Simulation summary

compound; symmetry; system; functional; remark; specific surface energy [J/m²]
La3Cu4P4O2; I4/mmm; (101) surface, 7.9 Å film; r²SCAN+rVV10; doubtful: it includes the strain energy of another functional's geometry; 1.24
orthorhombic V2FeGa intermetallic; Ama2; (110) slab, 7.5 Å film; PET-OMat-S (machine-learned potential); -; 2.21
tetragonal TiTaCu intermetallic; P4/nmm; (100) slab, 8.0 Å film; HSEsol; doubtful: it includes the strain energy of another functional's geometry; 2.45
tetragonal lanthanum palladium gallium germanide LaPd2GaGe; P4/nmm; (100) slab, 4.3 Å film; HSE06 hybrid DFT; doubtful: it includes the strain energy of another functional's geometry; 1.17
KRuO3; R-3m; (10-11) surface, 13.4 Å film; DFT (PBEsol); -; 0.47
La3Ag2Al4; C2/m; (110) surface, 8.5 Å film; r2SCAN meta-GGA; -; 1.01
monoclinic indium gallium aluminum nitride InGa3Al2N6; C2; (100) slab, 14.4 Å film; PET-OMAD-S (machine-learned potential); -; 1.99
La5CoAu2; Pbam; (010) surface, 6.2 Å film; HSE06 hybrid DFT; doubtful: it includes the strain energy of another functional's geometry; 0.86
hexagonal zirconium nickel germanide ZrNiGe; P6_3mc; (11-20) slab, 4.1 Å film; r²SCAN+rVV10; -; 2.24
hexagonal TaNi3 intermetallic; P6_3/mmc; (10-10) slab, 8.8 Å film; HSE06 hybrid DFT; doubtful: it includes the strain energy of another functional's geometry; 2.52
monoclinic La2PdAl2 intermetallic; C2/m; (001) slab, 9.2 Å film; OFR2; doubtful: it includes the strain energy of another functional's geometry; 1.02
In4AlAs3Sb2; R3m; (11-20) surface, 8.7 Å film; r2SCAN meta-GGA; -; 0.45
α-CV2; -; (110) slab, 7.1 Å film; r2SCAN meta-GGA; -; 3.29
GeO2; C2/m; (100) surface, 13.7 Å film; r²SCAN+rVV10; -; 1.13
tetragonal molybdenum phosphide MoP; I4_1md; (110) slab, 6.8 Å film; PET-MAD-S 1.6 (machine-learned potential); -; 1.98
Ti3Ir2NiIn2Al; Amm2; (010) surface, 12.6 Å film; PET-OMat-S (machine-learned potential); -; 1.54
orthorhombic Au5Ag6Sn intermetallic; Immm; (001) slab, 18.4 Å film; HSE06 hybrid DFT; doubtful: it includes the strain energy of another functional's geometry; 0.95
orthorhombic barium magnesium germanide Ba3MgGe2; Ibam; (010) slab, 7.7 Å film; r²SCAN+D3(BJ); -; 0.52
tetragonal Ir5InGa4 intermetallic; P4/mmm; (110) slab, 8.5 Å film; SevenNet-0 (machine-learned potential); -; 1.16
L12 Mn3Sb; -; (111) slab, 4.3 Å film; r2SCAN meta-GGA; -; 1.13
tetragonal Ta3WMo2 intermetallic; P4/mmm; (110) slab, 9.0 Å film; DFT (PBEsol); -; 3.03
monoclinic PtNi2 intermetallic; C2/m; (010) slab, 5.5 Å film; r2SCAN meta-GGA; -; 2.33
tetragonal NbPdZn2 intermetallic; P4/mmm; (110) slab, 4.1 Å film; HSE06 hybrid DFT; doubtful: it includes the strain energy of another functional's geometry; 1.52
tetragonal RhNi intermetallic; I4_1/amd; (100) slab, 5.4 Å film; r2SCAN meta-GGA; doubtful: it includes the strain energy of another functional's geometry; 2.41